1. unsupported 3-cation-layer Hf<sub>0.5</sub>Zr<sub>0.5</sub>O<sub>2</sub> (101) slab cleaved from the tetragonal P42/nmc phase, indices based on a 3.6 × 3.6 × 5.2 Å unit cell, layered Hf/Zr ordering, bare surfaces: r²SCAN+rVV10 (remark: this method missed its lab check; it may have no barrier to the lower form; only metastable) (d_1,2 − d<sub>bulk</sub>)/d<sub>bulk</sub> for cation planes numbered from the face with higher E<sub>vac</sub> -1.9 %, (d_2,3 − d<sub>bulk</sub>)/d<sub>bulk</sub> for cation planes numbered from the face with higher E<sub>vac</sub> -2.0 %
2. substrate-free HfO<sub>2</sub> film 5 cation layers thick, cut parallel to the (111) plane of the monoclinic P21/c crystal, biaxially strained by -3%, no adsorbates: r²SCAN+rVV10 (remark: this method missed its lab check) surface relaxation of the metal-layer spacing d_1,2 compared with the bulk crystal (first layer outermost, mean of both surfaces) 0.4 %, surface relaxation of the metal-layer spacing d_2,3 compared with the bulk crystal (first layer outermost, mean of both surfaces) 1.4 %